## monoclinic Ga₂O₃, gallium-site lithium (Li_Ga), charge +1, spin 3/2, on the Ga site with 4 O at a mean 1.84 Å, about Cs symmetry, nucleus: Ga with 6 O at 1.93 to 2.06 Å, 2.03 Å from the atom with the most spin, mean of 2 alike
r2SCAN on HSE06 geometries results
remark: the ground state is unsure
⁶⁹Ga quadrupole coupling constant: 12.3 MHz
atomic spin population (Voronoi partitioning): -0.008 electrons

## wurtzite GaN in P63mc, Pd on Ga's site, charge +1, spin 1, about C3v symmetry, nucleus: Ga with 4 N at 1.94 to 1.99 Å, 5.14 Å from the atom with the most spin
r2SCAN on HSE06 geometries results
⁶⁹Ga quadrupole coupling constant: 9.61 MHz
atomic spin population (Voronoi partitioning): -0.001 electrons

## Ga1 In1 O4 Zn1 in P2/m, #10, gallium-site osmium (Os_Ga), Ga and Zn ordered in rows, charge 0, spin 3/2, about Cs symmetry, nucleus: Ga with 5 O at 1.84 to 2.24 Å, 3.44 Å from the atom with the most spin, mean of 2 alike
r2SCAN on HSE06 geometries results
⁶⁹Ga quadrupole coupling constant: 15.7 MHz
atomic spin population (Voronoi partitioning): 0.016 electrons